Calculated properties

Within r²SCAN+U, LiNi2P3O10 (space group P21/m) is found to have a bulk/shear modulus ratio of 1.93, a P-wave velocity VP of 7.41 km s⁻¹, a vt of 4.10 km s⁻¹, a mean sound speed of 4.57 km s⁻¹, a TD of 620 K and a κ_min of 1.8 W/mK. cubic V2MoRu (space group Fm-3m, No. 225) was studied in r2SCAN, where its modulus of rigidity equals 123 GPa, its elastic modulus equals 319 GPa, its Poisson ratio (ν) equals 0.29, its calculated density equals 9.02 g/cm3, its bulk modulus equals 259 GPa and its AU equals 0.48. tetragonal TiMn2Co5 (space group I4/mmm, No. 139) was studied in r2SCAN, where its interband imaginary permittivity ε″ at 3 eV equals 21 and its interband imaginary permittivity ε″ at 5 eV equals 7.6. tetragonal SrAg2GaSn (space group I4mm, No. 107) was studied in r2SCAN, where its average atomic basin volume of strontium from Bader analysis equals 20.3 Å^3, its average atomic basin volume of silver from Bader analysis equals 23.8 Å^3, its average atomic basin volume of gallium from Bader analysis equals 21.1 Å^3 and its average atomic basin volume of tin from Bader analysis equals 29.2 Å^3.